Computed values

When Au₃BiSe₄ [C2/m, No. 12] is calculated with OFR2, the near-Fermi-level density of states (DOS, window half-width ≈ 0.2 eV) is 0.277 states/eV per atom.
We ran PBEsol on TaOs2In [Fm-3m] and found that its near-Fermi-level density of states (DOS, window half-width ≈ 0.2 eV) is 0.062 states/eV per atom, its isotropic shear modulus μ (Hill approximation) is 127.6 GPa, its Young's modulus (Voigt–Reuss–Hill average) is 330.7 GPa, its C11 is 409.2 GPa, its C12 is 200.9 GPa and its C44 is 146.2 GPa.